Simulation summary

Cs2AgBiBr6 in Fm-3m, at 4 GPa by GGA-PBEsol => volume 31.4 Å³ per atom
HfRu2Sb in P4/mmm by PET-MAD-S 1.6 (machine-learned potential) => bulk modulus 170 GPa
ordered K0.5Na0.5CuSe in P-3m1, -3% biaxial strain in the (0001) plane by HSE06 hybrid DFT => lowest optical phonon at the zone centre (negative if imaginary) 49.86 cm⁻¹
Al4PAs3 in I-42m by PET-OMAD-S (machine-learned potential) => volume 22.2 Å³ per atom
ordered LaZnGe0.5Sn0.5 in P-6m2 by v2-sregTM => density of states within about 0.2 eV of the Fermi level 0.715 states/eV per atom
Mg4TaPN6 in Cm by optPBE-vdW => volume 12.3 Å³ per atom
MgB2GeN4 in I-42m, at 8 GPa by M06-2X => calculated smallest direct gap 7.374 eV
Ca2Bi2AlBO8 in Cm by DFT-LDA (remark: doubtful: it includes the strain energy of another functional's geometry) => energy of mixing from CaBiBO4 and CaBiAlO4 in the C2/m structure 16.68 meV/atom
ZrRh2Cu in Fm-3m by HISS+SOC => density of states within about 0.2 eV of the Fermi level 0.409 states/eV per atom, mean Fermi velocity 6.441 10⁵ m/s
Cd2Pb2BiAs3 in C2 by r2SCAN+rVV10 => volume 31.5 Å³ per atom
MgAgAs-type ErPdSb by HSE06 hybrid DFT => net moment 1.00 μB per atom
KFeO6Cl in P312 by r2SCAN+rVV10 => net moment 0.22 μB per atom
Na2LiInI4 in I4/mmm by SCAN => hole mass (harmonic mean over directions) 0.245 m_e
ordered Ga1.5Al0.5NSb in Cmm2, on the lattice of Ga3AlN2As2 by HSE06 hybrid DFT => calculated band gap 0.00 eV
IBr in P21/c, on the lattice of ICl by DD-PBE0 => calculated band gap 1.80 eV
CsTlIn2Cl4 in P2/m by r2SCAN+rVV10 => volume 34.1 Å³ per atom
InB4PSb2As2 in P1 by GW (G0W0@HSE06) => calculated band gap 1.57 eV
Ni3In in Pm-3m by HSEsol => net moment 0.36 μB per atom
KSiO2H in Cmcm, on the lattice of KCO2H by MN12-L => calculated smallest direct gap 2.328 eV
PdAuAgSn2 in P3m1, on the lattice of PdAuCuSn2 by r2SCAN+SOC => density of states within about 0.2 eV of the Fermi level 0.278 states/eV per atom
TaPt in P4/nmm by GGA-PBEsol => energy of formation -0.62 eV per atom
cubic InP in F-43m, +5.4% shear strain between [001] and [110] by GGA-PBEsol => calculated band gap 0.36 eV [experiment: unstrained InP (sphalerite, F-43m): band gap = 1.35 eV (at Γ)]
ordered Mg0.5Hg0.5Se in I-42d, +2% uniaxial strain along [001], other dimensions held by GGA-PBEsol (remark: without LO-TO splitting) => top optical phonon 277 cm⁻¹
Cd2MgSTe2 in I-4m2 by r2SCAN meta-GGA (remark: without LO-TO splitting) => top optical phonon 286 cm⁻¹
SrLaAg2Si2 in P-3m1 by r2SCAN meta-GGA => density 5.648 g/cm³, mean distance to the nearest neighbour 2.800 Å, lattice constant a 4.402 Å, lattice constant c 8.732 Å, mean distance from the Si site to its 3 nearest neighbours 2.544 Å
anti-ThCr2Si2-type La2BiO2, +2.25% shear strain between [001] and [100] by PET-OMAD-S (machine-learned potential) (remark: without LO-TO splitting) => top optical phonon 447 cm⁻¹
MgCd2ZnSe4 in Amm2 by GGA-PBEsol => bulk modulus 53 GPa
NiNbTe in P3m1 by r2SCAN+rVV10 (remark: without LO-TO splitting) => top optical phonon 224 cm⁻¹
RbTlSe in R3m by HSE12s+SOC => calculated band gap 1.71 eV
ordered GaTe0.5S0.5 in P63mc, at 4 GPa by PET-OMat-S+D3(BJ) (machine-learned potential) (remark: without LO-TO splitting) => top optical phonon 325 cm⁻¹
AgInSn in P2/m by HSE06 hybrid DFT => volume 23.4 Å³ per atom
ordered Bi2S2.5Te0.5 in C2/m by r2SCAN meta-GGA => energy of formation -0.31 eV per atom